{"formula": "4H-carborundum", "case": "Sc substituting for C, on the 2b site with 4 Si neighbours at a mean 1.88 Å", "xc": "r2SCAN", "distance from the Sc atom to its nearest neighbour, C (charge 0) [Å]": 2.22, "displacement of the Sc atom from the lattice site (charge 0) [Å]": 1.46}